Simulation summary

1. inward diffusion of F at the Si-terminated hexagonal MoSi₂(101̄1) surface, 1.4 F atoms/nm², from its most stable site up to 2.15 Å deep to that 2.15 to 4.3 Å deep: r²SCAN+rVV10 on rescaled rev-vdW-DF2 geometries (remark: not checked against measurements; the saddle leads to a state with a displaced host atom; not the effective barrier, as the route passes a lower minimum that would trap the atom) transition-state energy relative to the initial state, excluding zero-point energy 0.83 eV
2. inward diffusion of O at the Co/Si-terminated CoSi2(110) surface, 1.2 O atoms/nm², from its most stable site up to 2.15 Å deep to that 2.15 to 4.3 Å deep: RPBE on rescaled rev-vdW-DF2 geometries (remark: not checked against measurements; not the effective barrier, as the route passes a lower minimum that would trap the atom) transition-state energy relative to the initial state, excluding zero-point energy 0.60 eV
3. outward diffusion of H at the stepped Ru(10-15) surface, 1.0 H atoms/nm², from its most stable site 2.15 to 4.3 Å deep to that up to 2.15 Å deep: BEEF-vdW on rescaled rev-vdW-DF2 geometries (remark: not checked against measurements; not the effective barrier, as the route passes a lower minimum that would trap the atom) transition-state energy relative to the initial state, excluding zero-point energy 0.53 eV
4. outward fluorine transport at the (111)-oriented copper surface, the most weakly bound atom of an adsorbed layer of 5.9 F atoms/nm² (3 per cell), with the others left on the surface, from its most stable site 2.15 to 4.3 Å deep to that up to 2.15 Å deep: BEEF-vdW on rescaled rev-vdW-DF2 geometries (remark: not checked against measurements; a host atom moved far off its site; metastable, as a structure with a displaced host atom lies lower; a lower minimum on the inner side makes the barrier from there higher; the saddle leads to a state with a displaced host atom; not the effective barrier, as the route passes a lower minimum that would trap the atom) transition-state energy relative to the initial state, excluding zero-point energy 0.00 eV